tetragonal PdNiSi (palladium nickel silicide) [#129] by LDA -> density of electronic states g(E) within roughly 0.2 eV on either side of the Fermi level 0.130 states/eV per atom
MoIr [Pm-3m] by r²SCAN -> formation energy 0.35 eV/atom
Sr2Ca2Sb2Se [I4/mmm] by BEEF-vdW -> cell volume per atom 35.9 Å^3/atom
hexagonal intermetallic CoPtCu6 [#187] by HSE06 (remark: without LO-TO splitting) -> top zone-centre optical mode 232 cm-1
zinc-blende Si0.5Sn0.5, -0.75% biaxial strain in the (111) plane by r²SCAN (remark: without LO-TO splitting) -> top zone-centre optical mode 354 cm-1
orthorhombic CS2 [#60], at 6 GPa by M05 -> calculated bandgap 3.44 eV
monoclinic HgSnSTe [#10] by PET-OMAD-S (machine-learned potential) -> formation energy -0.21 eV/atom
trigonal intermetallic HfMn3Li8 [#156] by MACE-MPA-0 (machine-learned potential) (remark: not the ground state) -> bulk modulus K 41 GPa
monoclinic CH5NS2 [#7], at 4 GPa by HISS -> calculated Eg (direct) 2.695 eV
tetragonal HfSiO4 [#141], -0.75% uniaxial strain along [110] by r²SCAN -> hole conductivity effective mass (directional harmonic mean) 2.256 mₑ, E(ε) − E(0) 0.378 meV per atom, uniaxial stress (tension positive) -1.322 GPa
monoclinic Pb7Se6Te [#12] by PET-OMat-S (machine-learned potential) -> cell volume per atom 30.8 Å^3/atom
MgYIr4 [F-43m] by r²SCAN -> lowest Γ-point phonon frequency excluding acoustic modes (imaginary reported as negative) 44.46 cm-1
InGeSb [Cm] by HISS -> calculated bandgap 0.00 eV
cubic TaP (tantalum phosphide) [#225] by r²SCAN -> theoretical density 10.97 g cm⁻³, mean nearest-neighbor separation 2.522 Å, lattice parameter a 5.044 Å, average P-site bond length (6 nearest neighbors) 2.522 Å; vs expt.: TaP (tetragonal, I41md): density 11.15 g/cm³ (theoretical density)
cubic AuGeSb [#216], +3% uniaxial strain along [110] by rev-vdW-DF2 -> reflectivity at 589 nm 67.38 %, n at 589 nm 2.758, Im(ñ) at 589 nm 4.439, n at 193 nm 0.725, Im(ñ) at 193 nm 2.215
MnP-type VS, -2.4% biaxial strain in the (010) plane by PBEsol+DMFT -> largest lasting magnetic moment of any d shell in the paramagnetic regime 0.395 Bohr magnetons, largest equal-time local magnetic moment of any d shell 1.873 Bohr magnetons, quasiparticle mass enhancement 1.447
hexagonal TiSe (titanium selenide) [#187] by HSE12s -> calculated bandgap 0.00 eV
monoclinic Ag2P2O7 [#12] by MACE-MPA-0 (machine-learned potential) -> bulk modulus K 44 GPa
triclinic SeS [#1] by HSE06+D3 -> cell volume per atom 29.0 Å^3/atom
monoclinic ordered Bi2S0.5Se0.5Te2 [#8] by PET-MAD-S 1.6+D3(BJ) (machine-learned potential) -> lowest Γ-point phonon frequency excluding acoustic modes (imaginary reported as negative) 32.64 cm-1
NbPt8 [I4/mmm] by MACE-MPA-0 (machine-learned potential) -> bulk modulus K 259 GPa
orthorhombic TaWO4 (tantalum tungsten oxide) [#31] by SCAN (remark: doubtful: it includes the strain energy of another functional's geometry) -> formation energy -2.37 eV/atom
rhombohedral intermetallic RuNi3Co3Al [#160] by r²SCAN -> cell volume per atom 11.6 Å^3/atom
cubic intermetallic CrMn2Fe [#225] by MEAM (force field) -> cell volume per atom 12.1 Å^3/atom